barium platinate (Pm-3m) / DFT (r2SCAN) / mass per unit volume: 9.38 g/cm³ / cohesive energy Ec: 4.77 eV/atom / total DOS at the Fermi energy: 0.582 per eV per atom